{"formula": "CaPdPb", "sg": "Pnma", "xc": "r2SCAN meta-GGA", "n(Pd 4d) per atom summed over filled states": 9.5, "mean energy of the filled palladium 4d states measured from the Fermi level [eV]": -2.94, "n(Pb 6s) per atom summed over filled states": 1.7, "mean energy of the filled lead 6s states measured from the Fermi level [eV]": -8.89, "n(Pb 6p) per atom summed over filled states": 3.2, "mean energy of the filled lead 6p states measured from the Fermi level [eV]": -2.35}
{"formula": "C₆H₄AgN₅", "sg": "No. 2", "xc": "r2SCAN+rVV10", "C24 [GPa]": -12.6, "C25 [GPa]": -0.1, "C26 [GPa]": 0.5, "C34 [GPa]": -22.7, "C35 [GPa]": -5.0, "C36 [GPa]": 4.4}
{"formula": "Au₂HfMg", "sg": "No. 225", "xc": "r2SCAN meta-GGA", "plasma frequency ω_p [eV]": 6.17, "RMS Fermi velocity [×10⁵ m/s]": 7.46, "interconnect figure of merit ρλ [×10⁻¹⁶ Ω m²]": 10.5}
{"formula": "Ba2CuZnO2Se2", "sg": "P3m1", "xc": "r2SCAN meta-GGA", "DOS(E_F) [per eV per atom]": 0.38}
{"formula": "GaRh₂Ca₈", "sg": "No. 8", "xc": "r2SCAN meta-GGA", "avg. Bader charge (Ca) [e]": 1.14, "avg. Bader charge (Rh) [e]": -3.24, "avg. Bader charge (Ga) [e]": -2.64}
{"formula": "NbCuGe", "sg": "I4/mmm", "xc": "r2SCAN meta-GGA", "electric field gradient V_zz at Nb [×10²¹ V/m²]": -2.63, "Nb quadrupolar asymmetry parameter η_Q": 0.00, "modulus of the niobium nuclear quadrupole coupling e²Qq/h [MHz]": 20.3, "highest Nb NQR frequency [MHz]": 3.39, "electric field gradient V_zz at Cu [×10²¹ V/m²]": -3.57, "Cu quadrupolar asymmetry parameter η_Q": 0.12}
{"formula": "ScY₂Si₂", "sg": "No. 127", "xc": "r2SCAN meta-GGA", "V/N [Å³/atom]": 22.3}
{"formula": "Ba2MnSe4", "sg": "Pnma", "xc": "r2SCAN+rVV10", "PDOS(E_F) of barium 5d orbitals per eV per atom of Ba": 0.065, "PDOS(E_F) of manganese 3d orbitals per eV per atom of Mn": 0.52, "PDOS(E_F) of selenium 4p orbitals per eV per atom of Se": 0.31}
{"formula": "C₂₆H₃₂N₄O₈Zn", "sg": "No. 2", "xc": "r2SCAN+rVV10", "electron effective mass m* [mₑ]": 4.30}
{"formula": "Ag2In", "sg": "Cmcm", "xc": "r2SCAN meta-GGA", "avg. Bader charge (Ag) [e]": -0.17, "avg. Bader charge (In) [e]": 0.33}
{"formula": "Ru₂La₂Ge", "sg": "No. 15", "xc": "r2SCAN meta-GGA", "avg. Bader charge (La) [e]": 1.28, "avg. Bader charge (Ru) [e]": -1.01, "avg. Bader charge (Ge) [e]": -0.53}
{"formula": "BaSn3", "sg": "R-3m", "measured": "BaSn3 (P63/mmc): formation enthalpy -189 kJ/mol (from Ba and grey Sn)", "xc": "r2SCAN meta-GGA", "formation energy from the elements [eV per atom]": -0.45}